Relaxed structures from a DFT study of Cu on In's site at the P core of the 30° Shockley partial in InP (F-43m)

They can include metastable forms and reference structures, such as a clean host or a free molecule. Learned potentials proposed many of the starting structures, and made any amorphous part.

The defect in the dipole's cell (CuIn287P288), relaxed in r2SCAN:
576
Lattice="22.3452 -20.4671 0.9988 21.172 20.4671 -0.9253 0 0 16.707" pbc="T T T"
P 13.008 9.77 -0.41
In 27.543 7.228 -0.252
P 27.515 9.782 -0.255
In 15.433 10.617 -0.282
In 29.909 10.655 -0.34
P 15.469 13.185 -0.257
P 17.884 6.37 -0.233
P 25.141 6.376 -0.194
In 20.3 7.216 -0.195
P 20.284 9.775 -0.209
In 22.697 10.627 -0.203
P 22.707 13.184 -0.164
In 17.894 14.035 -0.177
In 25.114 14.041 -0.199
In 25.209 3.821 -0.132
P 17.97 16.597 -0.085
P 25.146 16.595 -0.114
In 20.397 17.468 -0.06
In 22.932 0.413 0.028
In 27.996 -2.986 0.241
In 13.55 -2.99 0.296
P 30.531 -7.238 0.393
P 32.976 -3.751 0.376
In 11.176 -6.541 0.481
In 32.951 -6.339 0.486
P 11.232 -4.033 0.486
P 8.741 -7.275 0.624
In 6.365 -2.993 0.74
In 35.418 -2.949 0.84
P 6.423 -0.435 0.862
In 4.088 0.467 0.987
P 42.959 -0.439 1.094
In 40.566 0.427 1.154
P 4.414 3.004 1.245
P 35.632 -0.405 1.263
In 6.871 3.829 1.302
P 6.926 6.387 1.42
In 35.944 3.906 1.513
P 9.983 -0.625 1.623
P 35.973 6.45 1.556
In 9.376 7.173 1.6
P 11.891 2.907 1.706
P 33.536 3.138 1.705
In 31.143 7.297 1.704
P 31.132 9.839 1.732
In 11.799 10.653 1.659
In 14.295 3.808 1.827
P 14.243 6.371 1.756
P 28.761 6.392 1.83
In 16.663 7.218 1.845
P 16.655 9.78 1.819
In 26.311 10.632 1.841
P 19.169 2.971 1.945
In 28.813 3.836 1.894
P 21.519 6.372 1.901
In 23.928 7.222 1.894
P 23.904 9.779 1.883
In 19.074 10.628 1.877
P 19.097 13.189 1.915
P 26.311 13.186 1.877
In 21.513 14.044 1.933
P 31.29 -0.454 2.025
P 26.423 2.97 1.961
In 21.581 3.816 1.966
P 21.576 16.603 2.025
In 23.991 17.472 1.999
P 16.898 -0.43 2.149
P 24.173 -0.443 2.113
In 12.277 0.387 2.076
In 19.304 0.42 2.116
In 26.568 0.416 2.081
In 21.944 -16.618 2.246
P 19.532 -17.481 2.291
P 22.009 -14.06 2.334
In 24.428 -13.211 2.34
In 21.995 -6.39 2.341
P 21.929 -3.836 2.265
In 17.091 -2.976 2.299
In 24.34 -2.994 2.273
In 33.534 0.668 2.265
In 17.208 -13.181 2.396
P 24.448 -10.651 2.372
P 17.203 -10.63 2.427
In 19.613 -9.788 2.376
In 26.871 -9.811 2.417
P 19.584 -7.234 2.36
P 26.859 -7.249 2.387
In 14.749 -6.389 2.447
P 14.701 -3.839 2.41
P 29.237 -3.841 2.361
In 31.659 -2.973 2.408
In 29.282 -6.405 2.462
In 9.976 -3.084 2.468
P 31.733 -10.707 2.556
In 12.375 -9.802 2.566
P 12.354 -7.256 2.607
P 34.167 -7.232 2.599
In 7.539 -6.425 2.72
In 36.602 -6.413 2.821
P 7.571 -3.878 2.781
In 7.849 0.43 2.803
P 36.664 -3.848 2.909
In 39.114 -3.016 3.01
P 2.987 -0.436 3.095
P 39.373 -0.463 3.229
In 0.597 0.435 3.154
In 36.998 0.393 3.325
P 8.139 2.932 3.379
P 37.109 2.969 3.563
In 10.606 3.708 3.736
P 10.589 6.298 3.725
In 34.776 7.284 3.662
In 32.361 4.002 3.809
P 32.346 6.523 3.797
In 13.005 7.2 3.827
P 13.009 9.779 3.77
In 29.927 10.665 3.834
P 17.887 6.372 3.947
In 27.551 7.242 3.921
P 27.526 9.796 3.921
In 15.433 10.628 3.897
P 15.461 13.196 3.923
P 15.523 2.967 3.962
P 30.027 2.976 3.972
In 17.945 3.813 4.023
In 25.209 3.823 4.041
P 25.149 6.379 3.98
In 20.303 7.22 3.985
P 20.288 9.779 3.967
In 22.701 10.634 3.974
P 22.72 13.194 4.012
In 17.887 14.037 4.005
In 25.131 14.056 3.979
In 30.105 0.404 4.13
P 22.809 2.969 4.063
P 17.952 16.597 4.106
P 25.2 16.617 4.061
In 20.376 17.462 4.122
P 27.73 -0.456 4.206
P 20.563 -0.435 4.195
In 15.654 0.42 4.228
In 22.96 0.417 4.188
P 23.135 -17.474 4.332
In 25.559 -16.614 4.338
In 20.714 -2.985 4.346
In 18.333 -16.617 4.391
P 25.633 -14.056 4.433
In 20.804 -13.204 4.428
P 23.209 -7.242 4.437
In 18.376 -6.388 4.45
P 18.315 -3.836 4.38
P 25.565 -3.847 4.381
In 27.983 -3.002 4.424
P 13.219 -0.428 4.357
P 18.392 -14.057 4.472
In 28.062 -13.214 4.499
P 28.094 -10.65 4.517
P 20.815 -10.645 4.463
In 16.003 -9.786 4.527
In 23.231 -9.799 4.457
P 15.972 -7.237 4.521
In 25.629 -6.405 4.464
In 13.48 -2.972 4.481
P 13.602 -10.645 4.621
In 30.527 -9.815 4.625
P 30.536 -7.235 4.568
P 32.991 -3.747 4.551
In 11.117 -6.342 4.673
In 32.956 -6.337 4.66
P 11.059 -3.755 4.691
P 8.737 -7.252 4.8
In 6.447 -2.992 4.91
In 35.454 -2.99 5.005
P 6.751 -0.434 5.001
In 4.307 0.427 5.136
In 33.569 0.663 5.2
P 42.889 -0.444 5.286
P 35.814 -0.469 5.438
In 40.504 0.431 5.361
P 4.451 2.983 5.411
In 6.894 3.813 5.464
P 6.937 6.378 5.584
In 35.964 3.91 5.666
P 35.978 6.454 5.738
In 9.373 7.193 5.783
In 11.8 10.661 5.838
P 11.844 2.885 5.929
P 33.568 3.116 5.858
P 14.232 6.356 5.942
In 31.137 7.305 5.906
P 31.13 9.845 5.916
In 14.275 3.788 6.029
In 28.804 3.841 6.041
P 28.756 6.396 6.005
In 16.656 7.211 6.024
P 16.652 9.775 5.994
In 26.312 10.627 6.018
P 19.188 2.976 6.125
P 26.415 2.97 6.136
In 21.596 3.821 6.144
P 21.526 6.376 6.078
In 23.935 7.223 6.068
P 23.905 9.778 6.059
In 19.073 10.623 6.053
P 19.1 13.184 6.088
P 26.305 13.18 6.06
In 21.516 14.044 6.105
P 31.459 -0.395 6.198
P 21.582 16.603 6.191
In 23.995 17.479 6.159
P 16.964 -0.434 6.279
P 24.148 -0.444 6.303
In 19.356 0.425 6.267
In 26.538 0.416 6.283
In 21.932 -16.614 6.426
P 21.924 -3.835 6.449
P 19.518 -17.478 6.47
P 22.004 -14.056 6.511
In 24.422 -13.2 6.518
P 24.45 -10.642 6.548
P 19.58 -7.232 6.544
In 21.992 -6.39 6.522
P 14.707 -3.846 6.546
P 29.26 -3.823 6.535
In 17.099 -2.983 6.457
In 24.335 -2.995 6.454
In 17.211 -13.176 6.574
P 17.202 -10.624 6.615
In 19.613 -9.786 6.557
In 26.874 -9.801 6.597
P 26.869 -7.239 6.563
In 14.759 -6.397 6.611
In 29.294 -6.392 6.637
In 31.682 -2.931 6.578
In 12.123 0.405 6.579
P 31.733 -10.694 6.735
In 12.376 -9.811 6.703
P 12.36 -7.266 6.701
P 34.166 -7.226 6.778
In 7.534 -6.442 6.909
In 9.939 -3.089 6.926
In 36.6 -6.408 7.01
P 7.538 -3.897 7.003
P 36.652 -3.842 7.114
In 39.095 -2.996 7.199
P 3.013 -0.426 7.19
In 7.697 0.446 7.24
In 0.619 0.436 7.275
P 39.301 -0.439 7.443
In 36.913 0.466 7.571
P 8.098 2.967 7.582
P 9.95 -0.619 7.763
P 37.1 3.015 7.751
In 34.763 7.297 7.839
P 10.579 6.315 7.907
P 13.009 9.784 7.947
In 10.575 3.732 7.959
In 32.359 3.909 7.96
P 32.357 6.46 7.966
In 12.999 7.206 8.011
In 29.91 10.652 8.016
P 15.555 2.974 8.141
P 30 3.004 8.139
P 17.895 6.387 8.124
In 27.544 7.227 8.102
P 20.288 9.782 8.146
P 27.516 9.781 8.1
In 15.437 10.625 8.075
P 15.471 13.191 8.098
In 30.184 0.462 8.243
P 22.809 2.968 8.246
In 17.963 3.833 8.198
In 25.21 3.822 8.223
P 25.142 6.376 8.16
In 20.311 7.226 8.162
In 22.7 10.63 8.152
P 22.706 13.186 8.191
In 17.897 14.039 8.178
In 25.113 14.04 8.158
P 25.14 16.594 8.242
P 17.972 16.6 8.269
In 20.399 17.469 8.296
P 20.533 -0.43 8.395
P 27.796 -0.436 8.359
In 15.857 0.439 8.392
In 22.935 0.414 8.38
P 23.143 -17.474 8.498
In 25.57 -16.616 8.498
In 20.699 -2.981 8.526
P 13.517 -0.464 8.539
In 18.338 -16.611 8.575
P 18.395 -14.053 8.65
P 25.636 -14.058 8.598
In 20.807 -13.201 8.607
P 20.821 -10.644 8.639
In 23.236 -9.796 8.635
P 23.218 -7.239 8.612
In 18.362 -6.381 8.631
In 25.636 -6.396 8.639
P 18.294 -3.828 8.563
P 25.578 -3.838 8.554
In 27.996 -2.986 8.593
In 28.068 -13.227 8.669
P 28.095 -10.659 8.692
In 15.985 -9.774 8.709
P 15.95 -7.218 8.713
P 30.532 -7.237 8.747
P 32.977 -3.75 8.73
In 13.557 -3.016 8.667
P 13.575 -10.617 8.802
In 30.524 -9.815 8.807
In 11.182 -6.553 8.844
In 32.952 -6.338 8.84
P 11.235 -4.041 8.858
P 8.743 -7.276 8.978
In 6.36 -3.001 9.1
In 35.419 -2.949 9.194
P 6.407 -0.44 9.237
P 42.961 -0.438 9.449
In 4.074 0.468 9.35
In 40.567 0.427 9.508
P 35.633 -0.405 9.616
P 4.413 3.004 9.598
In 6.872 3.827 9.666
P 6.925 6.387 9.775
In 35.945 3.906 9.866
P 35.973 6.451 9.909
P 10.002 -0.625 10.009
In 9.37 7.186 9.978
In 11.798 10.656 10.02
P 11.888 2.911 10.087
P 33.536 3.139 10.059
P 14.243 6.376 10.117
In 31.144 7.3 10.059
P 31.135 9.843 10.089
In 14.294 3.812 10.201
In 28.815 3.838 10.248
P 28.763 6.395 10.185
In 16.663 7.221 10.203
In 23.933 7.226 10.25
P 16.656 9.783 10.174
P 23.907 9.782 10.238
In 19.075 10.63 10.232
In 26.314 10.634 10.196
P 26.313 13.188 10.232
P 19.18 2.977 10.309
P 26.425 2.971 10.315
In 21.589 3.822 10.325
P 21.524 6.377 10.258
P 19.098 13.191 10.27
In 21.514 14.045 10.289
P 31.29 -0.453 10.378
In 26.571 0.418 10.433
P 21.577 16.604 10.381
In 23.992 17.472 10.358
P 16.944 -0.421 10.545
P 24.176 -0.441 10.466
In 19.34 0.428 10.492
P 19.532 -17.481 10.644
In 21.944 -16.618 10.599
P 21.93 -3.835 10.617
In 24.341 -2.993 10.626
In 12.279 0.409 10.605
In 33.534 0.669 10.615
P 22.009 -14.06 10.687
In 17.208 -13.181 10.748
In 24.428 -13.211 10.694
P 24.448 -10.65 10.725
In 19.615 -9.787 10.729
P 19.586 -7.234 10.712
P 26.859 -7.248 10.74
In 21.997 -6.39 10.693
P 29.237 -3.84 10.714
In 17.097 -2.97 10.656
P 17.204 -10.63 10.779
In 26.871 -9.81 10.771
In 14.748 -6.365 10.818
In 29.282 -6.403 10.815
P 14.697 -3.807 10.8
In 9.978 -3.086 10.847
In 31.659 -2.972 10.762
P 31.731 -10.698 10.917
In 12.378 -9.799 10.924
P 12.359 -7.252 10.972
P 34.167 -7.229 10.955
In 7.542 -6.425 11.077
P 7.572 -3.878 11.138
In 36.602 -6.413 11.177
In 7.845 0.432 11.17
P 36.664 -3.847 11.264
In 39.114 -3.015 11.365
P 2.984 -0.436 11.459
In 0.595 0.435 11.512
P 39.374 -0.462 11.583
In 36.998 0.393 11.678
P 8.149 2.933 11.729
P 37.109 2.969 11.916
In 34.778 7.283 12.016
P 10.586 6.281 12.083
P 13.008 9.771 12.126
In 10.63 3.68 12.166
In 32.361 4.003 12.163
P 32.347 6.524 12.151
In 12.995 7.189 12.193
In 29.931 10.676 12.19
P 15.518 2.961 12.322
P 30.028 2.977 12.325
P 17.884 6.369 12.303
P 25.153 6.383 12.335
In 20.3 7.22 12.341
In 27.554 7.248 12.276
P 20.288 9.779 12.322
P 27.531 9.802 12.275
In 15.43 10.623 12.255
In 22.701 10.635 12.329
P 15.46 13.192 12.278
In 25.134 14.058 12.335
P 22.815 2.972 12.42
In 17.934 3.81 12.381
In 25.213 3.827 12.397
P 22.723 13.195 12.366
In 17.886 14.034 12.361
P 25.208 16.619 12.417
In 22.975 0.42 12.548
In 30.105 0.405 12.484
P 17.951 16.595 12.46
In 20.375 17.461 12.477
P 27.731 -0.455 12.56
P 20.585 -0.435 12.564
In 15.615 0.408 12.592
P 23.133 -17.474 12.686
In 18.334 -16.618 12.743
In 25.558 -16.614 12.693
P 18.321 -3.838 12.734
P 25.566 -3.847 12.734
In 20.718 -2.986 12.701
P 18.392 -14.058 12.824
P 25.632 -14.056 12.786
In 20.804 -13.204 12.781
P 20.815 -10.645 12.816
In 23.231 -9.799 12.81
P 23.21 -7.241 12.79
In 18.38 -6.387 12.803
In 25.629 -6.404 12.817
In 27.984 -3.001 12.778
In 28.061 -13.216 12.856
P 28.093 -10.65 12.871
In 16.004 -9.786 12.879
P 15.977 -7.239 12.874
P 30.534 -7.232 12.923
P 32.99 -3.746 12.905
In 13.478 -2.871 12.874
P 13.171 -0.323 12.917
P 13.604 -10.646 12.976
In 30.524 -9.811 12.984
In 11.125 -6.32 13.034
In 32.955 -6.336 13.016
P 11.078 -3.735 13.055
P 8.746 -7.239 13.157
In 6.457 -2.987 13.272
In 35.453 -2.99 13.359
P 6.76 -0.432 13.366
In 4.317 0.428 13.496
P 42.886 -0.444 13.641
In 33.568 0.662 13.556
In 40.502 0.431 13.716
P 35.813 -0.469 13.79
P 4.448 2.984 13.763
In 6.895 3.804 13.814
P 6.938 6.373 13.936
In 35.965 3.909 14.019
P 35.979 6.452 14.091
In 9.377 7.185 14.14
P 33.569 3.115 14.211
In 11.798 10.658 14.193
P 11.799 2.634 14.261
P 14.206 6.291 14.293
In 31.138 7.307 14.26
P 16.641 9.75 14.347
P 31.131 9.846 14.269
In 14.17 3.691 14.371
In 28.805 3.842 14.395
P 21.527 6.377 14.431
P 28.757 6.398 14.359
In 16.626 7.177 14.376
In 23.936 7.228 14.422
P 23.911 9.784 14.413
In 19.062 10.61 14.407
In 26.318 10.64 14.371
P 19.096 13.174 14.441
P 26.322 13.196 14.413
P 19.186 2.973 14.478
P 26.417 2.97 14.491
In 21.592 3.821 14.498
In 21.512 14.039 14.459
P 21.582 16.599 14.544
In 23.996 17.478 14.512
P 16.967 -0.438 14.625
P 31.458 -0.395 14.551
In 19.351 0.422 14.623
In 26.543 0.417 14.64
P 24.155 -0.444 14.663
P 19.518 -17.478 14.824
In 21.932 -16.613 14.78
P 21.927 -3.837 14.804
In 17.096 -2.984 14.808
In 24.337 -2.995 14.809
P 22.004 -14.056 14.864
In 17.213 -13.179 14.926
In 24.421 -13.2 14.872
P 24.449 -10.642 14.902
In 19.615 -9.787 14.91
P 19.583 -7.234 14.898
P 26.868 -7.239 14.917
In 21.994 -6.392 14.876
P 14.709 -3.85 14.895
P 29.259 -3.822 14.889
In 31.681 -2.931 14.932
Cu 12.104 0.38 14.932
P 17.204 -10.628 14.965
In 26.873 -9.802 14.951
In 14.76 -6.394 14.96
In 29.292 -6.39 14.992
P 31.732 -10.699 15.089
In 12.377 -9.809 15.057
P 12.363 -7.266 15.054
P 34.165 -7.229 15.132
In 7.552 -6.406 15.264
In 9.982 -2.973 15.274
In 36.598 -6.41 15.363
P 7.583 -3.857 15.361
P 36.65 -3.844 15.468
P 3.012 -0.427 15.542
In 39.094 -2.997 15.552
In 0.619 0.436 15.628
In 7.775 0.434 15.592
P 39.298 -0.439 15.797
In 36.912 0.466 15.926
P 8.09 2.968 15.933
P 10.099 -0.493 16.087
P 37.1 3.015 16.105
In 10.595 3.664 16.232
P 10.583 6.272 16.245
In 34.763 7.295 16.192
In 32.359 3.907 16.314
P 32.357 6.458 16.318
In 12.991 7.188 16.349
P 15.527 2.945 16.475
P 30 3.003 16.493
In 17.932 3.811 16.541
In 30.185 0.461 16.598
P 22.807 2.967 16.598
P 13.385 -0.482 16.66
P 20.531 -0.433 16.747
P 27.797 -0.436 16.715
In 15.745 0.394 16.692
P 23.143 -17.474 16.852
In 18.338 -16.611 16.929
In 25.571 -16.616 16.851
P 18.294 -3.83 16.914
P 25.579 -3.839 16.91
In 20.697 -2.984 16.878
P 18.395 -14.053 17.004
P 25.636 -14.058 16.952
In 20.806 -13.201 16.962
In 28.069 -13.23 17.018
P 28.094 -10.661 17.045
P 20.821 -10.644 16.994
In 23.235 -9.797 16.99
P 23.217 -7.239 16.967
In 18.363 -6.383 16.983
In 25.635 -6.397 16.993
In 15.987 -9.782 17.058
P 15.955 -7.23 17.055
P 13.576 -10.62 17.153
In 30.524 -9.817 17.158
